Simulation summary

formula & system & method & remark & removal energy (at the easiest site found, with any ligands taken from the surface) [eV] \\
\hline
GaN(10-10) from a bare start, with 3.0 N per nm² substituted, each by 3 Br & removal of one surface atom as GaBr3(g), surface area of 0.99 nm² per cell & r²SCAN+rVV10 & not checked against measurements; a rebuilt layer, which a real surface needn't reach; an upper bound & 2.85 \\